First-principles data

gaseous BCl2(NMe2)⁻, doublet, anion of: dichloro(dimethylamino)borane | ωB97X-D3(BJ) (remark: the ion is at best metastable) | ZPE: 2.394 eV
gaseous SeS, name: selenium monosulfide | ωB97X-D3(BJ) | ZPE: 0.038 eV | harmonic vibrational frequency: 608 cm^-1